Simulation summary

Calculations on a (11-20)-oriented surface of cesium scandium cadmium bromide CsScCdBr6 (P312) (slab thickness = 7.0 Å) with HISS yield a calculated smallest direct gap of 5.197 eV.
With mBEEF, we obtain for a (110)-oriented surface of GaSn2Bi intermetallic (I-42d) (slab thickness = 6.8 Å) (remark: doubtful: it includes the strain energy of another functional's geometry) a surface energy of 0.50 J/m2.
With GGA-PBEsol, we obtain for C_Si^{×} (site 2 of 2) in C5NbSi4 (I-4m2) (50 atoms per supercell) a density of states within about 0.4 eV of the Fermi level of 0.257 states/eV per atom.
With BEEF-vdW, we obtain for F_S in 2H-NbS2 (1 of 16 replaced) a substitution energy of -2.32 eV.
With r²SCAN, we obtain for the (100) surface of Au3SnSb2 (I4/mmm) (8.0 Å film) a work function of 4.62 eV.
Calculations on a (100)-oriented surface of titanium telluride Ti5Te (Cmmm) (slab thickness = 6.0 Å) with GGA-PBEsol yield a density of states within about 0.2 eV of the Fermi level of 1.426 states/eV per atom.
With GGA-PBEsol, we obtain for PdAg4Sn (C2/m) a volume of 17.1 Å³/atom.
Calculations on Cu_Ag (next to 10 Ag and 2 Sn) in Ag5Sn intermetallic (R32) (1 of 20 replaced) with r2SCAN+SOC yield a density of states within about 0.4 eV of the Fermi level of 0.272 states/eV per atom.
With HSE12, we obtain for ordered Ni3Sn0.5Ge0.5Se4 (Imm2) a density of states within about 0.4 eV of the Fermi level of 0.513 states/eV per atom.
Calculations on Nb substituting for Ti in TiRuPtAl (P4mm) (1 in 8) with LDA yield a density of states within about 0.4 eV of the Fermi level of 0.672 states/eV per atom.
With GGA-PBEsol, we obtain for a (111)-oriented surface of scandium iridium boride Sc2Ir6B (Fm-3m) (slab thickness = 18.4 Å) a work function of 5.22 eV.
With HSE, we obtain for Ti8Al3 intermetallic (C2/m) a density of states within about 0.4 eV of the Fermi level of 0.646 states/eV per atom.
Calculations on the scandium tin oxide Sc6Sn2O (P-3m1) with LDA yield a density of states within about 0.2 eV of the Fermi level of 1.223 states/eV per atom.
Calculations on a (101)-oriented surface of NiCuIn4 intermetallic (P4/mmm) (slab thickness = 14.3 Å) with LDA (remark: doubtful) yield a density of states within about 0.2 eV of the Fermi level of 0.470 states/eV per atom.
With GGA-PBEsol, we obtain for a (100) film of InGa3 (about 8 Å thick ({110} on the underlying tetragonal axes), with Zn for the outermost Ga) (remark: doubtful) a density of states within about 0.2 eV of the Fermi level of 0.411 states/eV per atom.
Calculations on Li_Na in sodium gold oxide NaAuO2 (P21/m) (1 of 8 replaced) with revTPSS (remark: doubtful: it includes the strain energy of another functional's geometry) yield a substitution energy of 0.10 eV.